DFT results

| Crystal | Symmetry | Case | Method | Remark | Result |
|---|---|---|---|---|---|
| a free-standing (10-10) film of 6 cation layers cut from wurtzite (P63mc) AlN | - | 2×1 cell, with 1 NH3 taken up on each face per 31 Å² cell | one-shot HSE06 on r2SCAN+rVV10 orbitals and geometries | not checked against measurements; sensitive to the arrangement of H; the k-mesh can miss a band edge | IP (average of both sides) 4.77 eV; E_ea averaged over the two sides 1.04 eV; calculated bandgap energy (counting any surface states) 3.73 eV |
| monoclinic HfO2 | P21/c | Nb on Hf's site next to Si on Hf's site, charge +1, C1 symmetry, local vibrational mode: the highest of 2, mainly a stretch of O-Si | r²SCAN | its lab check passed, but had no case like this | harmonic vibrational frequency 947 cm^-1; wavenumber ν̃ in the harmonic approximation (Si-30 replacing Si-28 on the defect's Si site) 942 cm^-1; harmonic wavenumber after ¹⁶O → ¹⁸O isotopic substitution of one oxygen atom 1.64 Å from the defect's silicon 909 cm^-1 |
| amorphous In2O3 | - | H atom (of a hydroxyl; nearest O at 0.972 and 2.46 Å; its O has In at 2.21 Å (which has 5 O), In at 2.22 Å (5 O), In at 2.28 Å (5 O)) at an O vacancy holding two H (charge +2; as one H on metal and a hydroxyl; the missing O was bonded to 4 In; nearest metals In at 2.1 Å, In at 2.5 Å, In at 2.8 Å, In at 2.9 Å and In at 3.5 Å) | LAK on r2SCAN geometries | such values missed their lab check, which had only other elements; a learned potential made the glass | C_Q(²H) 0.283 MHz; quadrupolar asymmetry 0.01 |
| adsorbate-free Rh (111) facet | - | Si atom (bonded to 3 C and Cl) of intact adsorbed SiMe3Cl, coverage = 1.01/nm2 | r2SCAN ΔSCF on r2SCAN+rVV10 geometries | its lab check passed, but had no case like this; at best metastable, as a reacted form is lower | binding energy E_b of the silicon 2p3/2 level with respect to the Fermi energy after calibration to one experimental line 101.24 eV |
| amorphous In-Ga-Zn oxide (In:Ga:Zn = 5:1:3) | - | In atom (neighbours O at 2.06, 2.09, 2.12, 2.19 and 2.32 Å; nearest metal In at 3.06 Å; 2.27 Å from the defect) at an O vacancy (charge +2; the missing O was bonded to 3 In; nearest metals In at 2.3 Å, In at 2.6 Å, In at 2.6 Å, Zn at 2.9 Å and In at 2.9 Å) | HSE06 on r2SCAN geometries | such values missed their lab check, which had only other elements; a learned potential made the glass | ¹¹⁵In C_Q -233 MHz; quadrupolar asymmetry 0.46 |
| SiBr4 adsorbed on bare W(110) | - | coverage 0.88 per nm², reacted: split into SiBr (on W) and 3 × Br (on W), 3 Br-Si bonds opened | vdW-DF2 | - | shortest Si-W bond length between adsorbate and surface 2.48 Å |
| gas-phase reaction TeMe(OH) → TeMe + OH | - | - | PBE0-D3(BJ) | not checked against measurements; spin-orbit coupling is treated only roughly | bond dissociation enthalpy, ΔH_298 252.6 kJ/mol; reaction entropy change at 298 K, 1 bar 131 J/(mol K) |
| initially clean InP(110) after adsorption of 12.2 F atoms per nm² | - | reaction F(g) → F(surface), lateral cell area of 1.47 nm² | r2SCAN+rVV10 | this method missed its lab check on metals; a rebuilt layer, which a real surface needn't reach | mean energy of reaction for building up this coverage from zero -4.40 eV |
| amorphous 10:1:1 indium-gallium-zinc oxide | - | O atom (bonded to 3 In; 3.25 Å from the defect) at an O vacancy (charge 0; the missing O was bonded to 2 In and 1 Ga; nearest metals Ga at 1.8 Å, In at 2.1 Å, In at 2.6 Å, In at 3.1 Å and In at 3.2 Å) | r²SCAN | such values missed their lab check; a learned potential made the glass; it may ionize in a larger cell | NQCC C_Q for ¹⁷O 3.65 MHz; quadrupolar asymmetry 0.73 |
| an isolated pair of neutral Sr and In atoms | - | lowest electronic state found, head-on collision, by centre-of-mass energy | scalar-relativistic r2SCAN | not checked against measurements | minimum internuclear distance at a collision energy of 1000 eV 0.688 Å; minimum internuclear distance at a collision energy of 3000 eV 0.4834 Å |
| amorphous 1:2:1 indium-gallium-zinc oxide | - | Ga atom (bonded to 4 O at 1.81 to 1.92 Å) (the 2nd highest in coupling of 3 such), defect-free, melt-quenched sample 2 | r²SCAN | such values missed their lab check; a learned potential made the glass | ⁷¹Ga QCC (C_Q) 16.6 MHz; quadrupolar asymmetry 0.45 |
| tetragonal (P42/nmc) Hf0.5Zr0.5O2 with Gd on 12.5% of the cation sites and compensating vacancies on 3.12% of the O sites | - | clamped to the polar phase's (111) plane at 0% biaxial strain, in its own lowest orientation, one quasi-random Hf14Zr14Gd4O62 cell | LDA | not checked against measurements; the tetragonal cell is distorted, and is tetragonal only on average; nearer to cubic than to tetragonal | shortest edge length of the pseudo-cubic unit cell 5.085 Å; intermediate pseudocubic lattice constant 5.088 Å; longest pseudocubic axis 5.105 Å |